Computed values

formula; space group; functional; result
C13H14Cl2CoN2; Imm2; r2SCAN+rVV10; electron effective mass along the b axis 11 m0
SbOCl; P2_1/c; r²SCAN; "electron mass in a direction 4° away from the perpendicular to the b–c plane 0.73 m0; electron effective mass at 4° from the c axis 2.1 m0; electron effective mass along the b axis 2.7 m0"
CsNaHfF6; P-31c; r²SCAN; "effective mass of electrons in the (001) plane 0.59 m0; conduction-band effective mass along c 0.61 m0"
SiPF; R3m; r2SCAN+rVV10; "effective mass of electrons in the (001) plane 0.22 m0; conduction-band effective mass along c 17 m0"
KNaHfCl6; P-31c; r2SCAN+rVV10; "effective mass of electrons in the (001) plane 11 m0; conduction-band effective mass along c 22 m0"
RbAgNpS3; Cmcm; r2SCAN+rVV10; "me* along a 3.0 m0; conduction-band effective mass along c 3.0 m0"
KAu(N3)4; C2/c; r²SCAN; "me* (10° from [101]) 2.0 m0; electron effective mass along the b axis 4.1 m0; electron effective mass at 24° from the c axis 18 m0"
Rb2GeOSe2; C2/m; r2SCAN+rVV10; "electron m* at 18° relative to the a axis 0.29 m0; electron effective mass at 18° from the normal to the ab plane 0.37 m0; electron effective mass along the b axis 0.65 m0"
Ra2AlAmO5; P2_1; r²SCAN; "electron effective mass along the b axis 8.0 m0; me* (4° from [10−1]) 20 m0; me* (6° from [101]) 39 m0"
Ag3RhF6; P2_1/c; r²SCAN; "electron effective mass along the b axis 0.50 m0; electron mass in a direction 4° away from the perpendicular to the b–c plane 0.52 m0; electron effective mass at 4° from the c axis 0.58 m0"
K5Na(S2O6)2Cl2; P4/mnc; r²SCAN; "effective mass of electrons in the (001) plane 4.4 m0; conduction-band effective mass along c 0.82 m0"
Na4Nd3TmS8; R-3m; r²SCAN; "effective mass of electrons in the (001) plane 0.55 m0; conduction-band effective mass along c 0.90 m0"
CdSe6Br2; C2/m; r2SCAN+rVV10; "electron effective mass along the b axis 0.41 m0; me* (11° from [10−1]) 0.52 m0; me* (31° from [101]) 3.2 m0"
C14H15NO3S; P21; r2SCAN+rVV10; "electron effective mass along the b axis 2.0 m0; electron mass in a direction 6° away from the perpendicular to the b–c plane 45 m0"
GdTbAg2Se4; Cmm2; r²SCAN; "conduction-band effective mass along c 0.35 m0; electron effective mass along the b axis 0.42 m0; me* along a 0.45 m0"
NaSrAlF6; Pna2_1; r²SCAN; "me* along a 0.53 m0; electron effective mass along the b axis 0.56 m0; conduction-band effective mass along c 0.58 m0"